Zn2SnGeN4 (space group Pmn21); r2SCAN+rVV10; bulk modulus: 173 GPa
ordered PtSe1.5S0.5 (space group P-3m1, trigonal); r2SCAN+rVV10; bulk modulus: 47 GPa
ScTe2 (space group Immm, orthorhombic); r2SCAN+rVV10; bulk modulus: 55 GPa
K2La(NO3)5·2H2O (space group Fdd2, orthorhombic); DFT (r2SCAN); bulk modulus: 22 GPa
AlNiLa (space group Pnma, orthorhombic); DFT (r2SCAN); bulk modulus: 78 GPa
InPt2Ba5 (space group I4/mcm, tetragonal); DFT (r2SCAN); bulk modulus: 27 GPa
CuS2O7 (space group C2/c, monoclinic); r2SCAN+U+rVV10; bulk modulus: 37 GPa
BaClF (space group Pnma); DFT (r2SCAN); bulk modulus: 48 GPa [expt.: BaClF (P4/nmm): bulk modulus = 62 GPa]
Sr3Ge4 (space group Cmcm, orthorhombic); DFT (r2SCAN); bulk modulus: 40 GPa
Mo6AlMg2BiO24 (space group Pc, monoclinic); DFT (r2SCAN); bulk modulus: 25 GPa
InGaN2 (space group P-4); DFT (r2SCAN); bulk modulus: 165 GPa
Ga4ZnNi4Co3 (space group Pmma, orthorhombic); DFT (r2SCAN); bulk modulus: 173 GPa
Ce2SrO4 (space group Cmcm, orthorhombic); DFT (r2SCAN); bulk modulus: 98 GPa
Pd2TlO4 (space group I4_1/a, tetragonal); DFT (r2SCAN); bulk modulus: 138 GPa
TlTi5O4Te2 (space group P4/mmm); DFT (r2SCAN); bulk modulus: 79 GPa
Sn2HfO6 (space group Pmma, orthorhombic); DFT (r2SCAN); bulk modulus: 213 GPa
RuCeSr2O6 (space group P2_1/c, monoclinic); DFT (r2SCAN); bulk modulus: 146 GPa
PdPtHg2Bi2 (space group P-1); r2SCAN+rVV10; bulk modulus: 87 GPa
InAgSe2 (space group R-3m, rhombohedral); r2SCAN+rVV10; bulk modulus: 72 GPa [expt.: InAgSe2 (chalcopyrite, I-42d): bulk modulus = 42 GPa]
Fr3SbTe3 (space group R3m, rhombohedral); r2SCAN+D4; bulk modulus: 11 GPa
Zn11Sr (space group I4_1/amd, tetragonal); DFT (r2SCAN); bulk modulus: 82 GPa
ScBC (space group P6_3/mmc, hexagonal); DFT (r2SCAN); bulk modulus: 231 GPa
Mo4Rb5AsO16 (space group P-1, triclinic); DFT (r2SCAN); bulk modulus: 27 GPa
Zn2Ni (space group P-62m, hexagonal); DFT (r2SCAN); bulk modulus: 140 GPa
PtNi3Si4 (space group P2_1/m, monoclinic); DFT (r2SCAN); bulk modulus: 184 GPa
RbSn30MoSe32 (space group P1); r2SCAN+rVV10; bulk modulus: 28 GPa
Mg12Sb3AsN4 (space group P4/mmm); r2SCAN+rVV10; bulk modulus: 90 GPa
In2CdAs2Te (space group P3m1, trigonal); r2SCAN+rVV10; bulk modulus: 53 GPa
Nb2Ba2TeO10 (space group Pbca, orthorhombic); DFT (r2SCAN); bulk modulus: 82 GPa
Hf2LiN3 (space group C2/m, monoclinic); DFT (r2SCAN); bulk modulus: 192 GPa
AlIn2Sb3 (space group Cmc2_1, orthorhombic); r2SCAN+rVV10; bulk modulus: 50 GPa
Si3As2O9 (space group I-43m, cubic); DFT (r2SCAN); bulk modulus: 114 GPa